{"formula": "Pb4S3Se", "sg": "R-3m", "case": "(11-20) surface, 4.2 Å film", "xc": "HSE03", "conduction band minimum below the vacuum level [eV]": 3.00}
{"formula": "6H-CdI2", "sg": "P-3m1", "case": "sheet, 4 layers", "xc": "PBE+D3(BJ)", "conduction band minimum below the vacuum level [eV]": 4.04}
{"formula": "zinc-blende SiC (110)", "case": "9.3 Å film, hydrogen-capped", "xc": "DFT (PBE)", "conduction band minimum below the vacuum level [eV]": 3.06}
{"formula": "Sn2SSe", "sg": "Pmn21", "case": "(100) surface, 6.2 Å film", "xc": "r2SCAN meta-GGA", "conduction band minimum below the vacuum level [eV]": 4.28}
{"formula": "trigonal Sn2MgBr6 (10-10)", "sg": "P-31m", "case": "6.1 Å film", "xc": "vdW-DF-C09", "conduction band minimum below the vacuum level [eV]": 3.57}
{"formula": "trigonal SnMgN2 (11-20)", "sg": "P3m1", "case": "6.9 Å film", "xc": "HSE03", "conduction band minimum below the vacuum level [eV]": 4.61}
{"formula": "trigonal Ge2Sb2Se5", "sg": "P-3m1", "case": "atomically thin sheet, 2 layers", "xc": "rSCAN", "conduction band minimum below the vacuum level [eV]": 4.62}
{"formula": "MgTaNbO6", "sg": "P-421m", "case": "(100) surface, 7.1 Å film", "xc": "DFT (PBEsol)", "conduction band minimum below the vacuum level [eV]": 5.14}
{"formula": "rhombohedral Sn4GeS3Te2 (010)", "sg": "R3m", "case": "6.2 Å film", "xc": "r2SCAN meta-GGA", "conduction band minimum below the vacuum level [eV]": 4.13}
{"formula": "cubic Li2O (111)", "sg": "Fm-3m", "case": "10.7 Å film", "xc": "r2SCAN meta-GGA", "conduction band minimum below the vacuum level [eV]": 0.71}
{"formula": "monoclinic Al4P3As (010)", "sg": "Cm", "case": "5.9 Å film", "xc": "DFT (PBE)", "conduction band minimum below the vacuum level [eV]": 5.11}
{"formula": "rhombohedral AlInO3 (11-20)", "sg": "R3m", "case": "6.5 Å film", "xc": "DFT (PBEsol)", "conduction band minimum below the vacuum level [eV]": 4.85}